compound; space group; functional; remark; elastic tensor component C11 [GPa]; elastic tensor component C12 [GPa]; elastic tensor component C44 [GPa]
cubic Nb3 Pb1; Pm-3m; DFT-PBEsol; doubtful: the cell is unstable against strain in DFT; 150.4; 175.2; 94.90